Calculated properties

Calculations on Pb7S4Se3 (R-3m) (R-3m chemical order, 43% hetero-pairs) with PET-OMat-S (machine-learned potential) yield a total energy minus that of the R-3m configuration in which 29% of pairs are unlike of 0.308 meV atom⁻¹.